Computed values

strontium molybdate (space group I4_1/amd) | r²SCAN | bulk modulus K 67 GPa [lab value: SrMoO4 (I41/a): bulk modulus 72.6 GPa (adiabatic, Hill average from single-crystal elastic constants, ultrasonic pulse)]
wurtz-stannite Cu2MgSiS4 | r²SCAN | bulk modulus K 80 GPa
Cu2GeO4 (space group I-42m) | r²SCAN | bulk modulus K 104 GPa
Rh2BiSb (space group P2_1/m), nonmagnetic calculation | r²SCAN | bulk modulus K 131 GPa
BaNiTiSeS2 (space group Cmcm) | r²SCAN | bulk modulus K 64 GPa
sodium aluminum molybdate (space group P-3m1) | r²SCAN | bulk modulus K 59 GPa
Ca3MnO4 (space group Cmc2_1) | r2SCAN+rVV10 | bulk modulus K 115 GPa
MgTaO3(OH) (space group Pm) | r²SCAN | bulk modulus K 132 GPa